Calculated properties

We ran r2SCAN meta-GGA on a neutral nitrogen vacancy (V_N) (next to 6 Ti) in Hf2Ti5C2N5 [No. 2] (28-site supercell) and found that its DOS within ~0.4 eV of E_F is 0.343 states/eV per atom.
We ran MACE-MPA-0 (machine-learned potential) on a substitutional arsenic impurity at the nitrogen site (As_N) (next to 1 Ge, 1 Hf and 2 Si) in HfGe3Si2N8 [No. 12] (1 in every 16 substituted) and found that its substitution energy is 3.70 eV.
We ran PET-MAD-S 1.6 (machine-learned potential) on a neutral scandium vacancy (V_Sc) (site 3 of 3) in Ni4PtSc5 [No. 123] (supercell size: 40 atoms, reference: pure elements) and found that its formation energy E_f is 2.83 eV.
We ran HSEsol on PtNiRh6 [No. 65] and found that its computed E_g is 0.00 eV.
We ran DFT (PBEsol) on Ta2ZnO6 [No. 44] and found that its formation energy is -2.55 eV per atom.
When CuNi2Pt4Co [No. 99] is calculated with DFT (PBEsol), the DOS within ~0.4 eV of E_F is 1.210 states/eV per atom, the electron spin polarization in an energy window around E_F is -35.27 % and the largest local magnetic moment (spin contribution) is 1.951 μ_B.
We ran rVV10 on V4Se3S5 [Cm] and found that its DOS within ~0.4 eV of E_F is 0.646 states/eV per atom, its electron spin polarization in an energy window around E_F is 14.44 %, its largest local magnetic moment (spin contribution) is 0.792 μ_B and its ΔE_mix vs. P-3m1 VSe2 and P-3m1 VS2 is -2.470 meV per atom.
We ran optPBE-vdW on V substituting for Nb (site 1 of 2) in NbC [P63/mmc] (1 in 24) and found that its DOS within ~0.4 eV of E_F is 0.404 states/eV per atom.
We ran HSE06 hybrid DFT on a substitutional cobalt impurity at the titanium site (Co_Ti) in Cu3Au-type Pt3Ti (1 in every 8 substituted) (remark: doubtful) and found that its substitution energy is 1.46 eV.
When Si substituting for P (site 2 of 2) in GaAl5N4P2 [Cm] (1 in 8) is calculated with AM05, the computed HOMO-LUMO energy gap ΔE_HL is 0.000 eV.
We ran TASK on Ba4Si3GeN8 [No. 81] and found that its hole eff. mass (directional harmonic avg.) is 0.857 m_0 and its median energy of optical excitations is 8.739 eV.
We ran WC on the (11-20) surface of V3Ru4Zn [R-3m] (8.4 Å film) and found that its E_vac − E_F is 4.55 eV.